| Compound | System | Functional | Result |
|---|---|---|---|
| Be-doped layered hexagonal ZnO (8.33% of cation sites, layers held flat) | clamped to the wurtzite phase's (0001) plane at +2% biaxial strain, one quasi-random Zn44Be4O48 cell | r²SCAN+rVV10 | Q_Bader(Zn), mean 1.31 e; Q_Bader(Be), mean 1.76 e; Q_Bader(O), mean -1.34 e |
| lithium- and gallium-codoped wurtzite ZnO, with 16.7% and 16.7% of cation sites occupied, respectively | stress-free, one quasi-random Zn32Li8Ga8O48 cell | r²SCAN+rVV10 | Q_Bader(Zn), mean 1.28 e; Q_Bader(Li), mean 0.89 e; Q_Bader(Ga), mean 1.91 e; Q_Bader(O), mean -1.32 e |